DFT results

Crystal & System & Theory & Remark & Result \\
\hline
gas-phase reaction [MoO2Cl2]2 → 2 MoO2Cl2 & - & ωB97M(2)//PBE0-D3(BJ) & not checked against measurements; the dimer is a loose pair & enthalpy of dissociation at 298 K 24.6 kJ/mol \\
amorphous InGaZnO4 of low density (5.53 g/cm³) & Ga atom (bonded to 4 O at 1.80 to 1.96 Å), defect-free, quenched sample 3 & r²SCAN & such values missed their lab check; a learned potential made the glass & ⁷¹Ga QCC (C_Q) 17.6 MHz; EFG tensor asymmetry 0.72 \\